(110)-oriented Ni2PtF8 surface (C2/m), 10.8 Å thick film by HSE06 (remark: not the ground state) => maximum local spin moment 1.800 μB
delafossite PtCoO2, Mo(Co) center, 1 of 7 replaced by r²SCAN (remark: doubtful: differences from other cells or methods may come from unequal k-meshes, smearings or other settings) => maximum local spin moment 1.631 μB
SnTeS4, Bi(Sn) center in a sheet, 1 of 12 replaced by r²SCAN+rVV10 => maximum local spin moment 0.053 μB
half-Heusler TiPtGe, vanadium dopant on a germanium site, x_V = 25% by PBEsol => maximum local spin moment 1.086 μB
CuV2F12, two-dimensional structure by r²SCAN+rVV10 => maximum local spin moment 0.799 μB
B2 ScCo by PBEsol => maximum local spin moment 0.000 μB
Mg3NiO4 (Cmmm) by vdW-DF-cx+U+SOC => maximum local spin moment 1.765 μB, largest single-atom μ_orb (magnitude) 0.174 μB
BaSrZrMnO6 (F-43m) by mBJ (remark: not the ground state) => maximum local spin moment 2.545 μB